formula, symmetry, system, method, remark, result
reaction H2* + Cl* → HCl* + H* on Si-terminated MnP-type RhSi(011) (axes b < a < c), -, -, r2SCAN+rVV10//rev-vdW-DF2, not checked against measurements, reaction energy (each species adsorbed separately) 0.77 eV
(101) surface of α-cristobalite SiO2 with 4.9 Q³ silanols/nm², -, "band of the bend of OH bonded to Hf and Si (one mode per cell) at the reacting site after the step O-H* + Hf(NEtMe)4 → O-Hf(NEtMe)3* + HNEtMe, 1.6 nm² supercell", r2SCAN+rVV10, such values missed their lab check in r2SCAN+rVV10; the product may have lower forms, harmonic wavenumber 920 cm-1
gaseous ReO(OMe), -, name: methoxooxorhenium, binary-encounter-Bethe (BEB) theory on Hartree-Fock orbitals with an ωB97M-V threshold, not checked against measurements; Hartree-Fock's electronic state may differ from DFT's, total electron-impact ionization cross section at 10 eV 0.199 Å²; total electron-impact ionization cross section at 12 eV 0.606 Å²; total electron-impact ionization cross section at 15 eV 1.50 Å²; total electron-impact ionization cross section at 20 eV 3.55 Å²; total electron-impact ionization cross section at 30 eV 6.70 Å²; total electron-impact ionization cross section at 50 eV 9.44 Å²
AlN(10-10) with NH2 and H coadsorbed one per site on all first-layer Al and N atoms respectively, -, "band of the rock of NH2 bonded to Al (mixed with the wag of NH2 bonded to Al; the lower in wavenumber of 2 such; 4 modes per cell) at the reacting site after the step N-H* + HfCl4 → N-HfCl3* + HCl, 0.9 nm² supercell", r2SCAN+rVV10, "noisy force constants; the product may have lower forms; less sure, as it couples to atoms that were held", share of the named motion in the band 62 %
low-density amorphous InGaZnO4 (4.75 g/cm³), -, "In atom (bonded to 5 O at 2.05 to 2.27 Å), melt-quench model no. 3, without defects", HSE06 on r2SCAN geometries, "such values missed their lab check, which had only other elements; a learned potential made the glass", quadrupole coupling C_Q of ¹¹⁵In -187 MHz
non-crystalline In–Ga–Zn oxide with [In]:[Ga]:[Zn] = 1:1:2, -, "O atom (neighbours Zn at 1.95 Å (which has 5 O), Zn at 1.96 Å (4 O), Zn at 2.07 Å (4 O), In at 2.20 Å (4 O); 3.38 Å from the defect) at an O vacancy (charge 0; the missing O was bonded to 2 In and 2 Zn; nearest metals Zn at 1.7 Å, In at 1.7 Å, In at 2.3 Å, Zn at 3.0 Å and Ga at 3.5 Å)", r2SCAN ΔSCF, not checked against measurements; a learned potential made the glass; the structure isn't a minimum in HSE06, core-level O 1s binding-energy shift (relative to its element's mean in the defect-free film) -0.09 eV
lone tin atom on a free-standing one-layer 1H-MoSe2 membrane with one vacant Se column (two Se atoms missing), -, -, r2SCAN+rVV10, this method missed its lab check, "binding energy (at its deepest site, against the free atom, positive if bound) 3.11 eV; energy relative to the free atom (at the transition state for passing through) -0.64 eV; energy relative to bulk Sn (at its deepest site) 0.28 eV; energy relative to bulk Sn (at the transition state for passing through) 2.75 eV; energy relative to an adatom on the pristine sheet (at its deepest site) -2.00 eV; energy relative to an adatom on the pristine sheet (at the transition state for passing through) 0.48 eV"
unsupported (100) nanosheet comprising 8 cationic layers of t-ZrO2 (P42/nmc), -, "top and bottom surfaces each with 4 H2O added per 37 Å², Miller indices of the 3.6 × 3.6 × 5.2 Å cell", r2SCAN on r2SCAN+rVV10 geometries, the same calculation in r2SCAN+rVV10 missed its lab check, "surface energy (mean of both faces, relative to the crystal and free H2O at 0 K) -0.50 J/m2"
gas-phase dissociative electron attachment e⁻ + Zr(OMe)4(CO) → Zr(OMe)4⁻ + CO, -, -, PBE0-D3(BJ)//ωB97X-D3(BJ), not checked against measurements, thermochemical threshold energy at 0 K 0.60 eV
monoclinic hafnium oxide, "P21/c, No. 14", "interstitial C diffusion, path: the lowest for long-range travel along one line, charge +4", HSE06, a rival form or path lies close; not checked against measurements, migration volume (positive if pressure raises the barrier) -7.0 Å³; slope of the migration barrier with tensile biaxial strain in the (001) plane -75 meV/%; slope of the migration barrier with tensile strain under uniaxial stress along [100] 183 meV/%
the reaction MoO2F2* + Si(CH3)3* → MoO2F* + SiF(CH3)3* on Mo(110), -, -, rev-vdW-DF2, this method puts whole depositions too far uphill, reaction energy (each species adsorbed separately) 0.29 eV
GaAs (F-43m) at a substitutional Cd doping level of 3.4×10²⁰ cm⁻³ (Ga-site dopant fraction x = 1.56%), -, "periodic dopants in charge state q = 0, undoped lattice parameters from r2SCAN, w/o SOC", TASK on r2SCAN geometries, not checked against measurements, shift on doping of the lowest level into which the valence band edge splits -0.432 eV; spectral weight of the lowest level into which the valence band edge splits 8 %; shift on doping of the second-lowest level into which the valence band edge splits 0.080 eV; spectral weight of the second-lowest level into which the valence band edge splits 91 %
Si at the Cu site of the metastable Σ5 (310)[001] symmetric tilt boundary in θ-phase CuAl2, -, "optimal segregation site, A = 0.91 nm² per solute atom", r2SCAN, -, shortest Si-Cu distance from the solute 2.30 Å; shortest Si-Al distance from the solute 2.53 Å; Bader charge of the Si solute -1.75 e; Voronoi volume of the Si solute 14.9 Å³
interstitial F in amorphous In-Zn oxide (In:Zn = 5:1), -, "at a site where it rests at charge -1 as a fluoride ion, with F bonded to In at 2.21 Å, In at 2.32 Å, In at 2.36 Å, Fermi level at the conduction band minimum, against ½F2", HISS, a learned potential made the glass; not checked against measurements; one site in one model, formation energy (charge -1) -3.63 eV
bare (111)-oriented copper surface, -, "F atom (bonded to Ge) of intact adsorbed GeF4, surface concentration Γ = 1.14 nm⁻²", r2SCAN ΔSCF on r2SCAN+rVV10 geometries, "its lab check passed, but had no case like this; at best metastable, as a reacted form is lower", "core-level F 1s binding energy (from the Fermi level, calibrated to one measured line) 683.99 eV"
gas-phase reaction HF + cyclo[NHSiH2NHSiH2] → NH2SiH2NHSiH2F, -, second reactant: a molecular model of a silazane ring of two Si; surface modeled: silicon nitride, transition-state theory with Eckart tunneling on PBE0-D3(BJ)//ωB97X-D3(BJ), not checked against measurements; a structure keeps a stray imaginary mode, "log10 of the rate constant in cm³ molecule⁻¹ s⁻¹ (100 °C, high-pressure limit) -16.9; log10 of the rate constant in cm³ molecule⁻¹ s⁻¹ (200 °C, high-pressure limit) -16.1; log10 of the rate constant in cm³ molecule⁻¹ s⁻¹ (300 °C, high-pressure limit) -15.5; log10 of the rate constant in cm³ molecule⁻¹ s⁻¹ (400 °C, high-pressure limit) -15.1"
gas-phase reaction PBr3 → PBr2 + Br, -, -, CCSD(T)//PBE0-D3(BJ), -, bond dissociation enthalpy at 298 K 245.2 kJ/mol
(CH3)3CNH* dissociation to (CH3)3CN* + H* at the (110) surface of tungsten, -, -, harmonic transition-state theory on optB88-vdW//rev-vdW-DF2, the same calculation in rev-vdW-DF2 missed its lab check on barriers, "log10 of the forward rate constant in s⁻¹ (200 °C) 11.0; log10 of the forward rate constant in s⁻¹ (300 °C) 11.4; log10 of the forward rate constant in s⁻¹ (400 °C) 11.7; log10 of the backward rate constant in s⁻¹ (300 °C, per site at unit coverages) -0.4"
C, Fd-3m, "As on C's site, charge +1, no free-carrier scattering", r2SCAN + T-matrix and Boltzmann transport, this method missed its lab check on dopants that give free carriers, lattice thermal conductivity at 300 K (1e17 defects/cm³) 2320 W/(m K); lattice thermal conductivity at 300 K (1e18 defects/cm³) 2160 W/(m K); lattice thermal conductivity at 300 K (1e19 defects/cm³) 1510 W/(m K); lattice thermal conductivity at 300 K (1e20 defects/cm³) 585 W/(m K)
"NH(ads) on RuAl(110), mixed Al–Ru termination", -, 1.01 nm² surface supercell, RPBE//rev-vdW-DF2, not checked against measurements; the surface itself rearranges, "mean formation energy per adsorbate (13.8 per nm², against NH3(g) and H2(g)) 0.68 eV; mean formation energy per adsorbate (15.8 per nm², against NH3(g) and H2(g)) 0.98 eV"
Al(C2H5)F(ads) → Al(C2H5)(ads) + F(ads) on Al-terminated γ-TiAl(110), -, -, harmonic transition-state theory on optB88-vdW//rev-vdW-DF2, the same calculation in rev-vdW-DF2 missed its lab check on barriers, "log10 of the forward rate constant in s⁻¹ (200 °C) 8.8; log10 of the forward rate constant in s⁻¹ (300 °C) 9.5; log10 of the forward rate constant in s⁻¹ (400 °C) 10.1; log10 of the backward rate constant in s⁻¹ (300 °C, per site at unit coverages) 11.9"
adlayer of atomic Ti on Si/Ti-terminated C54-TiSi2(131) (axes a < b < c), -, 1.11 nm² surface supercell, optB88-vdW//rev-vdW-DF2, not checked against measurements; the surface itself rearranges; lies above a mixture of thinner and denser layers in rev-vdW-DF2, "mean formation energy per adsorbate (3.6 per nm², against Ti(s)) 0.37 eV"
HZO, "Pc, No. 7", "pair made of F substituting for O and a H interstitial defect, polar orthorhombic polymorph, (001) planes occupied alternately by hafnium and zirconium, defect of net charge 0 at the oxygen position 2.04 to 2.16 Å from 2 Zr and 2.13 Å from 1 Hf", r2SCAN, "such values missed their lab check, which had only other elements", initial-state Zr 3d binding-energy shift from the perfect crystal (one atom 2.1 Å from the defect's centre) 0.02 eV; initial-state Zr 3d binding-energy shift from the perfect crystal (one atom 2.2 Å from the defect's centre) 0.46 eV; initial-state Hf 4f binding-energy shift from the perfect crystal (one atom 2.5 Å from the defect's centre) 0.14 eV; initial-state Hf 4f binding-energy shift from the perfect crystal (one atom 2.9 Å from the defect's centre) -0.15 eV; initial-state Zr 3d binding-energy shift from the perfect crystal (one atom 3.2 Å from the defect's centre) 0.05 eV; initial-state Hf 4f binding-energy shift from the perfect crystal (one atom 4.8 Å from the defect's centre) -0.23 eV
"Pt (111), bare", -, "reaction MoCl5 → MoCl4* + Cl* at a full inhibitor layer of 3-hexyne (bound by hexyne → C6H9* + ½ H2; 3.0 per nm²), 1.67 nm² surface unit cell", r2SCAN+rVV10, "not checked against measurements; a surface atom is drawn up, over an unknown barrier", reaction energy (from the separated reactants to the adsorbed products) 0.39 eV